B2GP-PLYP-D3(BJ)//ωB97X-D3(BJ) gives the gas-phase dissociation SiH(SiH3)2 → SiH3SiH + SiH3 (remark: not checked against measurements) a BDE at 0 K of 2.62 eV. r2SCAN-D4//ωB97X-D3(BJ) predicts that the gas-phase dissociation InMe(tBu) → In(tBu) + CH3 (remark: not checked against measurements) has a BDE at 0 K of 1.18 eV. B2GP-PLYP-D3(BJ)//ωB97X-D3(BJ) predicts that the gas-phase dissociation Ge(SiH3)2 → Ge(SiH3) + SiH3 (remark: not checked against measurements) has a BDE at 0 K of 2.50 eV. PBE0-D3(BJ)//ωB97X-D3(BJ) gives the gas-phase dissociation BCl2(OiPr) → BCl2 + OiPr (remark: not checked against measurements) a BDE at 0 K of 5.68 eV. PBE0-D3(BJ)//ωB97X-D3(BJ) gives the dissociation of gaseous P(OH) into P and OH (remark: not checked against measurements) a BDE at 0 K of 3.76 eV. ωB97M-V//ωB97X-D3(BJ) predicts that the gas-phase dissociation PCl2(NHtBu) → PCl(NHtBu) + Cl (remark: not checked against measurements) has a BDE at 0 K of 3.54 eV. PBE0-D3(BJ)//ωB97X-D3(BJ) gives the RuCl2Br + Cl channel of gas-phase RuCl3Br dissociation (remark: not checked against measurements; a ground state's spin is unsure) a BDE at 0 K of 2.43 eV. ωB97M-V//ωB97X-D3(BJ) predicts that the SF2Br + F channel of gas-phase SF3Br dissociation (remark: not checked against measurements) has a BDE at 0 K of 3.75 eV. r2SCAN-D4//ωB97X-D3(BJ) gives the gas-phase dissociation HfMeF3 → HfF3 + CH3 (remark: not checked against measurements) a BDE at 0 K of 3.24 eV. ωB97M-V//ωB97X-D3(BJ) predicts that the loss of OAc from Rh(NH2)(OAc)2 to give Rh(NH2)(OAc) in the gas phase (remark: not checked against measurements) has a BDE at 0 K of 3.14 eV. CCSD(T)//ωB97X-D3(BJ) predicts that the loss of NH2 from MgCl(NH2) to give MgCl in the gas phase (remark: not checked against measurements) has a BDE at 0 K of 3.59 eV. PBE0-D3(BJ)//ωB97X-D3(BJ) gives the gas-phase dissociation Rh(C5Me5)(CO) → Rh(C5Me5) + CO (remark: not checked against measurements; a ground state's spin is unsure) a BDE at 0 K of 2.20 eV. PBE0-D3(BJ)//ωB97X-D3(BJ) predicts that the loss of OH from LaI2(OH) to give LaI2 in the gas phase (remark: not checked against measurements) has a BDE at 0 K of 5.37 eV. ωB97M-V//ωB97X-D3(BJ) predicts that the SiHClBr + F channel of gas-phase SiHFClBr dissociation (remark: not checked against measurements) has a BDE at 0 K of 6.59 eV. r2SCAN-D4//ωB97X-D3(BJ) gives the loss of NO from Co(CO)2(NO)(N2) to give Co(CO)2(N2) in the gas phase (remark: not checked against measurements) a BDE at 0 K of 2.39 eV. ωB97M-V//ωB97X-D3(BJ) gives the gas-phase dissociation Hf(tBu)Cl3 → HfCl3 + tBu (remark: not checked against measurements) a BDE at 0 K of 2.99 eV. B2GP-PLYP-D3(BJ)//ωB97X-D3(BJ) predicts that the LaCl + O channel of gas-phase LaOCl dissociation (remark: not checked against measurements; a ground state's spin is unsure) has a BDE at 0 K of 7.57 eV. ωB97M-V//ωB97X-D3(BJ) gives the gas-phase dissociation VO(OMe)3 → V(OMe)3 + O (remark: not checked against measurements) a BDE at 0 K of 5.81 eV. B2GP-PLYP-D3(BJ)//ωB97X-D3(BJ) predicts that the gas-phase dissociation Co(CO)2(NO)(NH3) → Co(CO)2(NO) + NH3 (remark: not checked against measurements) has a BDE at 0 K of 1.04 eV. ωB97M-V//ωB97X-D3(BJ) gives the gas-phase dissociation SeHCl → SeCl + H (remark: not checked against measurements) a BDE at 0 K of 2.97 eV. B2GP-PLYP-D3(BJ)//ωB97X-D3(BJ) predicts that the gas-phase dissociation InMe2(acac) → InMe(acac) + CH3 (acac: acetylacetonato) (remark: not checked against measurements) has a BDE at 0 K of 2.76 eV. r2SCAN-D4//ωB97X-D3(BJ) predicts that the SeCl2 + Cl channel of gas-phase SeCl3 dissociation (remark: not checked against measurements) has a BDE at 0 K of 1.48 eV. PBE0-D3(BJ)//ωB97X-D3(BJ) predicts that the WCl3 + Br channel of gas-phase WCl3Br dissociation (remark: not checked against measurements) has a BDE at 0 K of 3.25 eV. B2GP-PLYP-D3(BJ)//ωB97X-D3(BJ) gives the loss of NH3 from Ru(CO)2(NH3) to give Ru(CO)2 in the gas phase (remark: not checked against measurements) a BDE at 0 K of 1.55 eV.